DFT results

Crystal & Symmetry & Case & Theory & Density of states within about 0.2 eV of the Fermi level [states/eV per atom] \\
\hline
Mg-Ag compound MgAg$_2$ & Fd$\bar{3}$m & fixed MgCu$_2$ cell & r2SCAN & 0.395 \\
1T-PtSe$_2$ & - & - & PW91 & 0.236 \\